r²SCAN+rVV10//rev-vdW-DF2 run on the reaction Mo((CH3)3CN)2(N(CH3)2)2* → Mo((CH3)3CN)(N(CH3)2)2* + (CH3)3CN* on Mo(110) precovered with 24.0 B per nm², 1.75 nm² cell (remark: the same calculation in rev-vdW-DF2 missed its lab check on clean surfaces' barriers; the saddle has no imaginary mode on a rigid slab; the surface itself rearranges; the search may have missed a lower arrangement of the layer; DFT didn't follow the whole path) finished: ETS relative to the gas-phase reactant = -3.02 eV, ΔEa,app (covered − clean), with gas-phase reference states = 1.79 eV
LAK on r²SCAN geometries run on InAs (space group F-43m) doped with C to 1.1×10²¹ cm⁻³ (6.25% substitution of In), periodic impurity array (q = 0), undoped r2SCAN+rVV10 latt. params., w/o SOC (remark: not checked against measurements; its carriers are neither clearly free nor bound) finished: ΔE_VBM (doped minus undoped, host cores aligned) = -0.046 eV, spectral weight retained by the valence band edge = 88 %, C contribution to the valence band maximum = 0.8 %
DFT (r2SCAN) run on amorphous InGaZnO4 with a low mass density of 5.24 g cm⁻³, Ga atom (bonded to 4 O; 3.40 Å from the defect) at interstitial H (charge +1; as a hydroxyl; nearest metals In at 2.4 Å, In at 2.6 Å, Ga at 2.9 Å, Ga at 3.0 Å and Zn at 3.2 Å) (remark: not checked against measurements; a learned potential made the glass; without the cell's charged background, about 0.2 eV higher per unit of positive charge; with the core hole its sign may differ) finished: initial-state Ga 1s core-level binding energy shift relative to the Ga average in the defect-free film = 0.41 eV, Ga 1s BE shift (initial state only, same atom, defective minus pristine) = -0.03 eV
r²SCAN-D4/SMD//B3LYP-D4 run on aqueous cleavage of the Si-Si bond of SiH-Si under the dimer of a nine-atom cage cut from Si(100) and capped with H (a cluster model of silicon) by water, pure water, 3 explicit water molecules added, associative alternative to the lowest pathway identified (remark: this method missed its lab check; the vibrations don't confirm a saddle) finished: largest free energy barrier at 25 °C measured from the reactants or any preceding minimum = 120.7 kJ/mol
r²SCAN ΔSCF on r²SCAN+rVV10 geometries run on silanol-terminated SiO2 (α-cristobalite, (101) face) with 4.9 single ≡Si–OH sites per nm², Al atom (bonded to 3 C, and to O of the surface) of intact adsorbed AlMe3, areal coverage of 0.61 per square nanometer (remark: its lab check passed, but had no case like this; its calibration, in a metal, may not carry over) finished: Al 2p3/2 XPS peak position on a binding-energy scale zeroed at the adsorbate-free surface's vacuum level and calibrated with one measured line = 78.02 eV
rev-vdW-DF2 run on elementary step CH2NH* + * → CH2N* + H* on Ru(0001) (remark: not checked against measurements) finished: reaction energy with each species adsorbed separately = -0.65 eV
r²SCAN+rVV10 run on polar Pca2₁ orthorhombic HfO2, (111)-oriented film, -1% biaxial strain (remark: not checked against measurements) finished: computed bandgap energy = 4.99 eV
ωB97M-V/SMD//B3LYP-D4 with 12 explicit outer waters and a learned potential's vibrations run on aqueous conversion of [Bi(C6H4O2)(H2O)3]⁺ (square pyramidal, singlet, ligand bound by 2 phenolic O) to [Bi(C6H4O2)(H2O)5]⁺ (capped trigonal prismatic, singlet, ligand bound by 2 phenolic O), balanced by liquid water; ligand, in any protonation state: catecholate (remark: not checked against measurements; unsure by about 10 kJ/mol) finished: change in standard Gibbs free energy at 25 °C = 2.0 kJ/mol
PBE0-D3(BJ)/SMD//B3LYP-D4 run on the aqueous cleavage of the Ge-Ge bond of Ge(OH)2-Ge on an edge of a ten-atom cage cut from germanium and capped with H, as on a (100) face (a cluster model of germanium) by HF, 3 further explicit waters, etchant at 1 mol/L, associative path (remark: this method missed its lab check; the change with temperature is unreliable; ωB97M-V's barriers for Ge and SiGe are far above those from measured etch rates) finished: base-10 logarithm of the per-bond Eyring rate in s⁻¹ at 80 °C and an etchant concentration of 1 mol L⁻¹ = -6.6
optB88-vdW//rev-vdW-DF2 run on Co(tmeda)(C2H5)Cl adsorbed on Co(0001), tmeda: tetramethylethylenediamine (remark: the same calculation in rev-vdW-DF2 missed its lab check; some starts fell apart, so it may be short-lived) finished: ΔE_form, energy zero set by solid Co and CH4, NH3, HCl and H2 gases = 5.08 eV
LAK on r²SCAN geometries run on heavily doped SiGe (F-43m) with 0.926% substitution of Ge by Ga ([Ga] = 2.2×10²⁰ cm⁻³), long-range-ordered alloy, regularly spaced neutral dopants, constrained to the pristine r2SCAN cell, no SO coupling (remark: the same calculation in HSE06 missed its lab check) finished: hole optical effective mass = 0.308 m_e, unscreened plasma frequency = 0.985 eV
B2GP-PLYP-D3(BJ)//ωB97X-D3(BJ) run on gas-phase dissociation ZnCl(dmae) → ZnCl + dmae, dmae: 2-dimethylaminoethoxo (remark: not checked against measurements) finished: ΔE_diss(0 K) = 4.38 eV
r²SCAN+rVV10//rev-vdW-DF2 run on H loss from adsorbed MoO(NH3)Cl2 to give MoO(NH2)Cl2* and H* on β-Mo2N(001) with Mo/N termination (remark: the same calculation in rev-vdW-DF2 missed its lab check) finished: energy barrier for the surface reaction from the adsorbed initial state = 0.80 eV
LAK on r²SCAN geometries run on amorphous In-Ga-Zn oxide (In:Ga:Zn = 1:3:2), O atom (of a hydroxyl; neighbours Ga at 1.88 Å (which has 4 O), Zn at 1.97 Å (4 O), Zn at 2.39 Å (5 O); H at 0.981 Å; 0.98 Å from the defect) at interstitial H (charge +1; as a hydroxyl; nearest metals Ga at 2.3 Å, Zn at 2.4 Å, Zn at 2.7 Å, Zn at 2.7 Å and Ga at 3.2 Å) (remark: such values missed their lab check; a learned potential made the glass; the sign means little, as η is near 1) finished: ¹⁷O QCC (C_Q) = -5.70 MHz, electric field gradient asymmetry parameter = 0.92
DFT (PBEsol) run on diffusion of the O self-interstitial along the (101) twin boundary in monoclinic ZrO2, charge state q = -2 (remark: not checked against measurements; no finite-size charge correction) finished: migration barrier along [010] = 0.67 eV, migration barrier along [-101] = 0.53 eV, lowest-direction migration energy relative to bulk = 0.33 eV
DFT (r2SCAN) run on single H2O inserted into amorphous In-Ga-Zn oxide (5:1:6 cation ratio) as an intact molecule or an OH pair, charge 0, as two hydroxyls, with O bonded to Zn at 2.09 Å, In at 2.27 Å, In at 2.30 Å, and O bonded to Zn at 1.96 Å, Zn at 2.05 Å, Zn at 2.23 Å (remark: a learned potential made the glass) finished: highest harmonic wavenumber of the defect with the host atoms frozen = 3196 cm^-1, mean Bader atomic charge QB of the specified O atoms = -1.31 e